Simulation summary

perovskite (SrZrO$_3$)_8 cell with N occupying 2 of the O positions and 1 more left vacant, lowest arrangement found, stress-free, space group P1, pseudocubic axes a ≤ b ≤ c | DFT (LDA) (remark: not checked against measurements; includes local shifts around the defects) | polar displacement parallel to a averaged over zirconium sites: 0.010 Å | b component of the average Zr polar displacement: 0.006 Å | polar displacement parallel to c averaged over zirconium sites: 0.017 Å
perovskite SrZrO3 with 2 La for Sr and 1 Sr vacancy in 8 formula units, lowest arrangement found, stress-free, space group Pm, pseudocubic axes a ≤ b ≤ c | DFT-PBEsol (remark: not checked against measurements; includes local shifts around the defects) | polar displacement parallel to a averaged over zirconium sites: 0.000 Å | b component of the average Zr polar displacement: 0.014 Å | polar displacement parallel to c averaged over zirconium sites: 0.014 Å
perovskite SrZrO3 with 1 Mg for Zr and 2 La for Sr in 8 formula units, lowest arrangement found, stress-free, space group P1, pseudocubic axes a ≤ b ≤ c | DFT (LDA) (remark: not checked against measurements; includes local shifts around the defects) | polar displacement parallel to a averaged over zirconium sites: 0.000 Å | b component of the average Zr polar displacement: 0.010 Å | polar displacement parallel to c averaged over zirconium sites: 0.010 Å